Computed values

We ran r2SCAN meta-GGA on an O atom (bonded to 1 In, 2 Ga and 1 Zn; 2.65 Å from the defect) at an O vacancy holding two H (charge +2; as one H on metal and a hydroxyl; the missing O was bonded to 3 In and 1 Zn; nearest metals Zn at 1.7 Å, In at 2.2 Å, In at 2.3 Å, In at 2.5 Å and Zn at 3.0 Å) in InGaZnO4 in the amorphous phase (remark: not checked against measurements; a learned potential made the glass; without the cell's charged background, about 0.2 eV higher per unit of positive charge; with the core hole its sign may differ) and found that its ΔEB(O 1s, initial state) with respect to the pristine-film O average is 0.62 eV and its initial-state ΔBE(O 1s) vs. the same atom without the defect is 0.17 eV.

We ran ωB97M-V/SMD//B3LYP-D4 on the transition state in the aqueous oxidation of the Ge-Si bond of GeH2(SiH3)-SiH3 (a cluster model of SiGe) by ClO⁻ (3 further explicit waters, etchant at 1 mol/L, one-step oxidation; at this point: Ge-O forms, Si-O forms, Ge-Si breaks and O-Cl breaks) and found that its bond order (Wiberg) of the Ge–Si linkage to the departing fragment is 0.77, its IAO net charge q(Ge) of the central atom is 0.00 e, its IAO partial charge of the leaving silicon atom is 0.63 e and its Ge-O WBO (bond being formed) is 0.11.